First-principles data

compound	system	method	remark	result
otherwise H-covered Si(111)	reaction Ge2H6(g) → Ge2H5* + H* (dissociative adsorption) at two neighbouring top atoms (bare Si and bare Si), 1.15 nm² cell	r²SCAN+rVV10	this method missed its lab check on barriers	surface reaction barrier from the adsorbed reactant, E_act 0.10 eV; energy of the transition state above the separated reactants -0.27 eV; activation energy of the reverse reaction 2.48 eV
non-crystalline Si3N4 with 4.3 surface NH2 and 4.3 surface NH per square nanometer	reaction N-H* + benzaldehyde → N-(benzaldehyde·H)*, 1.16 nm² cell	rev-vdW-DF2//r²SCAN+rVV10	r2SCAN+rVV10 missed its lab check on barriers; its edge-sharing tetrahedra may be unusually reactive; one patch of a glass that a learned potential made; the slab has a lower form	ETS − EIS, with the adsorbed state as initial state (IS) 0.97 eV; saddle-point energy relative to the isolated reactants 0.24 eV
methylated amorphous SiO2 (a model of SiOCH), with 2.8 Si-CH3 and 1.4 OH per nm²	reaction O-[C4H12NSi]* + MoCl5 → O-MoCl4* + [C4H12NSi]Cl at a full inhibitor layer of bis(dimethylamino)dimethylsilane (bound by SiMe2(NMe2)2 + H* → SiC4H12N* + C2H7N; 0.7 per nm²), 1.45 nm² cell	optB88-vdW//r²SCAN+rVV10	not checked against measurements; one patch of a glass that a learned potential made; the adsorbed precursor is ionized, so this holds only at about one per cell; the slab may have a lower form	ETS − EIS, with the adsorbed state as initial state (IS) 2.79 eV
amorphous HfO2 with 6.7 OH per nm²	reaction [C2H3O2]* + Hf(OtBu)4 → OtBu* + [C2H3O2]Hf(OtBu)3* (Hf(OtBu)4 = tetrakis(tert-butoxo)hafnium) at a full inhibitor layer of acetic acid (bound by AcOH + OH* → C2H3O2* + H2O; 6.7 per nm²), 1.19 nm² cell	r²SCAN+rVV10	not checked against measurements; crowded by its periodic images; from a constrained structure, not a true saddle; one patch of a glass that a learned potential made; other bonds change too	ETS − EIS, with the adsorbed state as initial state (IS) 2.12 eV
a-Al2O3 (7.2 OH/nm²)	reaction O-H* + SiMe2Cl2 → O-SiMe2Cl* + HCl (SiMe2Cl2 = dichlorodimethylsilane), 1.11 nm² cell	optB88-vdW//r²SCAN+rVV10	r2SCAN+rVV10 missed its lab check on barriers; one patch of a glass that a learned potential made; the slab has a lower form	ETS − EIS, with the adsorbed state as initial state (IS) 0.02 eV; saddle-point energy relative to the isolated reactants -0.97 eV
otherwise H-covered 4H-SiC(000-1) with bilayer steps	reaction CH3* + H* → CH4(g) (recombinative desorption) at an atom of a step's edge and a top atom bonded to it (Si-CH3 and C-H), 2.62 nm² cell	HSE06-D3(BJ)//r²SCAN+rVV10	r2SCAN+rVV10 missed its lab check on barriers	activation energy 3.42 eV; backward barrier from the adsorbed products 0.97 eV
Ru(0001) with a terrace Cl coverage of 1.0 nm⁻²	etch step *RuO2Cl + *Cl → RuO2Cl2(g) (the Ru is an adatom, and takes Cl from the terrace), 1.01 nm² cell	rev-vdW-DF2//r²SCAN+rVV10	not checked against measurements; no saddle was found; the initial surface has a lower form	activation energy 5.81 eV
GaN(10-10) clean surface	reaction In (adatom) + Ga (top layer) → In (top layer) + Ga (adatom) (an adatom's exchange into the top layer), 1.32 nm² cell	HSE06-D3(BJ)//r²SCAN+rVV10	not checked against measurements	activation energy 2.15 eV; activation energy of the reverse reaction 1.28 eV
Si0.5Ge0.5(100)-2×1 with one H saturating the dangling bond of each dimer atom	etch step (*Ge)2(*GeH)SiF + HF(g) → (*Ge)(*GeH)SiF2 + *GeH (HF breaking the Si-Ge back bond), at the Si that starts bonded to F at 1.61, Ge at 2.38, Ge at 2.39 and Ge at 2.45 Å, whose 2.39 Å bond breaks, 1.22 nm² cell	HSE06-D3(BJ)//r²SCAN+rVV10	r2SCAN+rVV10 missed its lab check on barriers; one random arrangement of the alloy	E(TS) − E(adsorbed reactants) 1.63 eV; ΔETS vs. isolated reactants 1.30 eV; reverse barrier height 1.93 eV
organosilicate glass (SiCOH) with CH2 as a quarter of its bridges (modelled as Si32C16O48H32)	reaction Si-O + H2 → Si-H + H-O of one molecule with one Si-O bond, at the bond with the lowest transition state found	r²SCAN+rVV10	barely checked against measurements; the glass is a bond-switching model; probably about 0.2 eV too low, to judge by coupled cluster on molecules	barrier height from the molecule's lowest-energy configuration adjacent to the bond 2.28 eV
bare Mo(110) slab	reaction MoO2Cl2 → MoO2Cl2* (between the inhibitors) at a full inhibitor layer of ethanethiol (bound by EtSH → C2H5S* + ½ H2; 5.9 per nm²), 1.54 nm² cell	rev-vdW-DF2//r²SCAN+rVV10	not checked against measurements; the adsorbed precursor is ionized, so this holds only at about one per cell; the inhibitors move aside, over an unknown barrier; the top may be a constrained point on the way into the layer	ETS − EIS, with the adsorbed state as initial state (IS) 1.02 eV
clean tetragonal SrTiO3(001) with SrO as the outermost layer	etch step SF4(g) → F (on 2 Sr) + F (on 3 Sr and 1 Ti) + SF2 (on 2 O and 2 Sr) (SF4 breaking its S-F bond), 1.21 nm² cell	r²SCAN+rVV10	not checked against measurements; the path starts from an adduct; the saddle covers only a later part of the step	activation energy from the initial state 0.02 eV; ΔETS (relative to the separated reactants) -2.88 eV